First-principles data

LC-ωPBE-D3(BJ)/SMD//B3LYP-D4 with no outer waters gives the aqueous conversion of [TaO(C6H4NO2)(OH)2(H2O)] (distorted octahedral, singlet, ligand bound by 1 carboxyl O and 1 ring N) to [Ta(C6H4NO2)(OH)4] (octahedral, singlet, ligand bound by 1 carboxyl O and 1 ring N) (balanced by liquid water; ligand, in any protonation state: picolinate) (remark: not checked against measurements) a standard Gibbs energy change at 25 °C of -12.1 kJ/mol. harmonic transition-state theory on rev-vdW-DF2 gives the reaction CHCHCO* → CCHCO* + H* on Ni(111) (remark: this method missed its lab check on barriers) a log10 of the forward rate constant in s⁻¹ (200 °C) of 7.0, a log10 of the forward rate constant in s⁻¹ (300 °C) of 8.1, a log10 of the forward rate constant in s⁻¹ (400 °C) of 8.9 and a log10 of the backward rate constant in s⁻¹ (300 °C, per site at unit coverages) of 8.1. optB88-vdW//rev-vdW-DF2 gives the reaction Mo(CH2CHCHCH2)3(g) + 12 NH3(g) → Mo(s) + 12 HCN(g) + 21 H2(g) (remark: this method missed its lab check, putting depositions too far uphill) an electronic reaction energy of 23.38 eV, a reaction free energy with each gas at 1 bar (200 °C) of 5.76 eV, a reaction free energy with each gas at 1 bar (300 °C) of 3.07 eV and a reaction free energy with each gas at 1 bar (400 °C) of 0.33 eV. RPBE//r²SCAN+rVV10 gives the etch step (*Ge)SiI3 + I2(g) → *GeI + SiI4(g) (I2 breaking the last Si-Ge back bond) on Ge(111), with one H on each top Ge atom (1.25 nm² cell) (remark: r2SCAN+rVV10 missed its lab check on barriers; a lower path may exist) an activation barrier (from the adsorbed state) of 1.37 eV, a transition-state energy (relative to the separated reactants) of 1.52 eV, a reverse barrier (from the adsorbed products) of 2.97 eV and an overall barrier (largest rise from any state to a later one, desorption included) of 1.52 eV. HSE06+rVV10 on r²SCAN+rVV10 geometries gives one Mn atom on free-standing monolayer 1H-WSe2 with O in place of one Se of the upper face (where it lands from above, in a periodic sheet of 81 atoms) a highest filled level relative to the vacuum (on the atom's side) of -4.06 eV and a lowest empty level relative to the vacuum (on the atom's side) of -3.57 eV. r²SCAN ΔSCF gives a zinc-on-gallium substitution (Zn_Ga) in CuAu-I ordered In0.5Ga0.5As (space group P-4m2) (In and Ga in alternate (001) planes (the real alloy is mostly random), charge -1, atom: In with 4 As at 2.60 to 2.64 Å, 4.1 Å from the defect) (remark: such values missed their lab check, which had only other elements; one k-point can split like atoms by about 0.3 eV) a core-level In 3d binding-energy shift (relative to the perfect crystal) of -0.25 eV, an initial-state part of the In 3d shift (relative to the perfect crystal) of -0.25 eV and a final-state (screening) part of the In 3d shift (relative to the perfect crystal) of 0.00 eV. ωB97M-V//r²SCAN+rVV10 gives the reaction O-[C4H12NSi]* + Hf(NMe2)4 → O-Hf(NMe2)3* + [C4H12NSi]NMe2 (Hf(NMe2)4 = tetrakis(dimethylamido)hafnium) at a full inhibitor layer of bis(dimethylamino)dimethylsilane (bound by SiMe2(NMe2)2 + H* → SiC4H12N* + C2H7N; 1.8 per nm²), less one molecule per cell, on amorphous Al2O3 surface with an OH density of 7.2 nm⁻² (1.11 nm² periodic slab model) (remark: not checked against measurements; crowded by its periodic images; from a constrained structure, not a true saddle; one patch of a glass that a learned potential made; the slab has a lower form) an activation barrier (from the adsorbed state) of 1.41 eV. DFT-r2SCAN predicts that a complex of a carbon-on-oxygen substitution and a carbon-on-oxygen substitution (C_O–C_O) in alpha-quartz SiO2 (space group P3_221) (q = 0) (remark: such values missed their lab check; the frozen core may make Si's shifts 10 to 20% too large) has an initial-state Si 2p binding-energy shift from the perfect crystal (mean over 2 atoms 1.9 Å from the defect's centre) of -0.26 eV, an initial-state Si 2p binding-energy shift from the perfect crystal (one atom 2.6 Å from the defect's centre) of -0.46 eV, an initial-state Si 2p binding-energy shift from the perfect crystal (one atom 3.1 Å from the defect's centre) of -0.05 eV, an initial-state Si 2p binding-energy shift from the perfect crystal (one atom 4.7 Å from the defect's centre) of 0.18 eV and an initial-state Si 2p binding-energy shift from the perfect crystal (one atom 5.9 Å from the defect's centre) of 0.17 eV.